Simulation summary

| crystal | space group | case | functional | result |
|---|---|---|---|---|
| Sr2V0.25Mn0.75O4 | I4/mmm, #139 | substitutionally disordered alloy | r2SCAN+U | average magnitude of the local Mn spin moment (atomic spheres) 2.73 μ_B |
| CuGa0.25Fe0.75S2 | I-42d, #122 | substitutionally disordered alloy | DFT-r2SCAN | average magnitude of the local Fe spin moment (atomic spheres) 3.39 μ_B |
| Zn0.5Fe0.5V2O4 | I41/a, #88 | substitutionally disordered alloy | r2SCAN+U | average magnitude of the local Fe spin moment (atomic spheres) 3.33 μ_B; average magnitude of the local V spin moment (atomic spheres) 1.50 μ_B |
| Fe0.75Al0.25Pt3 | Pm-3m | random alloy | DFT-r2SCAN | average magnitude of the local Fe spin moment (atomic spheres) 3.61 μ_B; average magnitude of the local Pt spin moment (atomic spheres) 0.09 μ_B |
| Co0.5Ni1.5B | I4/mcm | random alloy | DFT-r2SCAN | average magnitude of the local Ni spin moment (atomic spheres) 0.13 μ_B; average magnitude of the local Co spin moment (atomic spheres) 1.36 μ_B |
| Sr4Ir0.5Rh0.5O6 | R-3c, #167 | substitutionally disordered alloy | DFT-r2SCAN | average magnitude of the local Ir spin moment (atomic spheres) 0.70 μ_B; average magnitude of the local Rh spin moment (atomic spheres) 0.19 μ_B; average magnitude of the local O spin moment (atomic spheres) 0.06 μ_B |
| SrV0.25Ge0.75O3 | Pm-3m | random alloy | r2SCAN+U | average magnitude of the local V spin moment (atomic spheres) 0.78 μ_B |
| LuNi0.5Co0.5O3 | Pnma, #62 | substitutionally disordered alloy | r2SCAN+U | average magnitude of the local Ni spin moment (atomic spheres) 1.11 μ_B |
| LaV0.5Rh0.5O3 | P21/c, #14 | substitutionally disordered alloy | r2SCAN+U | average magnitude of the local V spin moment (atomic spheres) 1.47 μ_B |
| La0.7Ca0.3Mg2Ni9 | R-3m, #166 | substitutionally disordered alloy | DFT-r2SCAN | average magnitude of the local La spin moment (atomic spheres) 0.06 μ_B; average magnitude of the local Ni spin moment (atomic spheres) 0.45 μ_B |
| V0.25Mo0.75P4 | C2/c, #15 | substitutionally disordered alloy | DFT-r2SCAN | average magnitude of the local Mo spin moment (atomic spheres) 0.07 μ_B; average magnitude of the local V spin moment (atomic spheres) 1.24 μ_B |
| Zr0.75Cr0.25O2 | P21/c | random alloy | DFT-r2SCAN | average magnitude of the local Cr spin moment (atomic spheres) 1.75 μ_B |
| Gd0.375Y0.625VO3 | Pnma, #62 | substitutionally disordered alloy | r2SCAN+U | average magnitude of the local Gd spin moment (atomic spheres) 6.83 μ_B; average magnitude of the local V spin moment (atomic spheres) 1.52 μ_B |
| Cr0.75Mn0.25Au4 | I4/m, #87 | substitutionally disordered alloy | DFT-r2SCAN | average magnitude of the local Cr spin moment (atomic spheres) 3.78 μ_B; average magnitude of the local Mn spin moment (atomic spheres) 4.33 μ_B |
| Ba3Mn1.5V0.5O8 | R-3m, #166 | substitutionally disordered alloy | r2SCAN+U | average magnitude of the local Mn spin moment (atomic spheres) 1.53 μ_B |
| LaV0.375Y0.625O3 | Pnma, #62 | substitutionally disordered alloy | r2SCAN+U | average magnitude of the local V spin moment (atomic spheres) 1.52 μ_B |